Computed values

YTe$_3$ (Cmcm), structure optimized with r2SCAN, axes chosen so that b > c > a by LAK (remark: without dispersion, so weakly bound layers or chains may lie too far apart) -> areal ballistic conductance for transport normal to the (001) plane 0.483 ×10¹⁵ S/m², areal ballistic conductance for transport normal to the (100) plane 0.483 ×10¹⁵ S/m², areal ballistic conductance for transport normal to the (010) plane 0.0220 ×10¹⁵ S/m², areal ballistic conductance for transport normal to the (110) plane 0.476 ×10¹⁵ S/m², areal ballistic conductance for transport normal to the (101) plane 0.403 ×10¹⁵ S/m², areal ballistic conductance for transport normal to the (011) plane 0.477 ×10¹⁵ S/m²
shorted metal-ferroelectric-metal structure of Pca2_1 Hf$_{0.5}$Zr$_{0.5}$O$_2$(001) with Zr-terminated ZrB$_2$(0001) as top and bottom electrodes, ferroelectric: ordered alloy, 8 cation layers, single domain, electrodes: AlB$_2$-type ZrB$_2$ strained to the ferroelectric, interfaces: abrupt, polarization reference: cubic fluorite by HSE06 band edges on the r2SCAN+rVV10 line-up (remark: this method missed its lab check; the film became distorted at an interface) -> Φ$_n$ (P pointing away from the interface) 1.32 eV, n-type Schottky barrier with polarisation pointing towards the interface 0.90 eV, hole barrier height for polarization directed away from the interface 4.43 eV, hole Schottky barrier height with polarization pointing toward the interface 4.85 eV
Ta(NH)* + HCl* formation from Ta(HCl)(NH)* on the (10-11) plane of ε-TaN with a terminating N layer by harmonic transition-state theory on optB88-vdW//rev-vdW-DF2 (remark: the same calculation in rev-vdW-DF2 missed its lab check on barriers; a lower path, on which other bonds change too, may exist; a reactant or product has no intact minimum; further bonds break past the saddle) -> decadic logarithm of the forward rate coefficient in s⁻¹ at 200 °C 6.8, decadic logarithm of the forward rate coefficient in s⁻¹ at 300 °C 7.9, decadic logarithm of the forward rate coefficient in s⁻¹ at 400 °C 8.7
diamond (Fd-3m structure) in which nitrogen substitutes for 0.781% of the carbon atoms (1.4×10²¹ impurities per cubic centimeter), non-SOC calculation, ordered array of charge-neutral dopants, undoped r2SCAN cell parameters, dopant point group 3m by HSE06 on r2SCAN geometries (remark: not checked against measurements) -> calculated mean energy of the majority-spin N p level in the gap (above the valence band edge) 2.39 eV, calculated bottom of the majority-spin N p level in the gap (above the valence band edge) 2.14 eV, calculated top of the majority-spin N p level in the gap (above the valence band edge) 2.55 eV, occupation of the in-gap majority-spin N p state 100 %, share on N of the majority-spin N p level in the gap 27 %
gallium zinc oxide (amorphous, 1 Ga per 2 Zn), H atom (neighbours Zn at 1.63 Å (which has 3 O), Zn at 1.69 Å (3 O); nearest O at 2.29 and 2.58 Å) at an O vacancy holding one H (charge -1; as H on metal; the missing O was bonded to 4 Zn; nearest metals Zn at 1.6 Å, Zn at 1.8 Å, Zn at 1.9 Å, Zn at 2.1 Å and Zn at 2.9 Å) by r2SCAN meta-GGA (remark: such values missed their lab check, which had only other elements; a learned potential made the glass; it may ionize in a larger cell; metals trap two of the electrons, and in HSE06 such forms are almost never as stable as charge +1) -> ²H quadrupolar coupling constant (C_Q) -0.050 MHz, asymmetry parameter η of the electric field gradient tensor 0.79
single Cl-for-Se substitution in a freestanding 2H-WSe$_2$ monolayer strained in plane to ε$_{xx}$ = ε$_{yy}$ = +2% by r2SCAN+rVV10 (remark: depends on the cell's size; a carrier spreads over the cell; a lower bound, as the guest's own compounds aren't counted; not checked against measurements) -> formation energy of the neutral defect under W-rich conditions, with μ_Cl referenced to Cl$_2$ gas 0.22 eV, formation energy of the neutral defect under Se-rich conditions, with μ_Cl referenced to Cl$_2$ gas 1.02 eV
bare TiN(100) substrate compared with an amorphous Si$_3$N$_4$ substrate exposing 4.3 NH$_2$ and 4.3 NH sites per nm², initial uptake of tricarbonyl(2,3-dimethylbutadiene)ruthenium after the inhibitor butanal (100 Pa; a full layer wherever it stays), 10 Pa precursor partial pressure by transition-state theory on r2SCAN+rVV10 (no better than guessing on published processes) (remark: this method missed its lab check on sticking probabilities; first steps on ideal surfaces, not a film's selectivity; one patch of a glass that a learned potential made; the limits are for a further step that takes 1 s or no time; the slab has a lower form; this approach missed its lab check on selectivity; uptake on TiN(100) is rough) -> lower bound on log10 of the TiN(100):Si$_3$N$_4$ uptake-rate ratio at 150 °C -19.7, lower bound on log10 of the TiN(100):Si$_3$N$_4$ uptake-rate ratio at 250 °C -16.5, lower bound on log10 of the TiN(100):Si$_3$N$_4$ uptake-rate ratio at 350 °C -14.4, upper end of the estimated range of log10 of the TiN(100)-to-Si$_3$N$_4$ uptake rate ratio at 150 °C -18.2, upper end of the estimated range of log10 of the TiN(100)-to-Si$_3$N$_4$ uptake rate ratio at 250 °C -15.2, upper end of the estimated range of log10 of the TiN(100)-to-Si$_3$N$_4$ uptake rate ratio at 350 °C -13.1
the reaction SiCl3I* → SiCl2I* + Cl* on Si-terminated HfSi(210) (axes b < c < a) by r2SCAN+rVV10//rev-vdW-DF2 (remark: the same calculation in rev-vdW-DF2 missed its lab check; it probably has a faster way to split; no saddle was found on the path) -> top of the proposed energy profile, with the gas-phase reactant as the zero of energy -2.08 eV
HfO$_2$ (polar orthorhombic Pca2₁) doped with Sr on 3.12% of the cation sublattice and charge-balanced by vacancies on 1.56% of O sites, (111) thin film under -2% biaxial strain, one quasirandom Hf$_{31}$SrO$_{63}$ supercell by r2SCAN meta-GGA (remark: not checked against measurements) -> unit-cell parameter a 5.213 Å, b-axis lattice constant 5.000 Å, c-axis lattice constant 5.050 Å
gas-phase dissociation ZrCl2(OMe)⁺ → ZrCl2⁺ + OCH3 by ωB97M-V//ωB97X-D3(BJ) (remark: not checked against measurements) -> energy of dissociation at 0 K 5.27 eV
clean m-HfO$_2$(-111), Hf atom (bonded to 3 N and 5 C, and to 2 O of the surface) of intact adsorbed HfCp(NMe2)3, surface coverage 0.76 nm⁻² by HSE06 ΔSCF on r2SCAN+rVV10 geometries (remark: its lab check passed, but had no case like this; less sure for a transition metal in a compound) -> Hf 4f7/2 binding energy shift relative to the substrate peak -0.42 eV
gaseous IrI(CO), name: carbonyliodoiridium by ωB97M-V//ωB97X-D3(BJ) -> weight of Ir-centered 5d orbitals in the relaxed anion's excess-electron orbital 51 %, weight of Ir-centered 6s orbitals in the relaxed anion's excess-electron orbital 44 %, root-mean-square radius of the excess electron's orbital at the optimized anion geometry 1.5 Å